Calculated properties

MgZn5S4Se2 in P3m1, No. 156, at a pressure of 1 GPa by DD-r²SCANH -> theoretical minimum direct band gap 3.232 eV
Mg5HgS4Te2 in P3m1, No. 156 by HSE -> theoretical minimum direct band gap 1.332 eV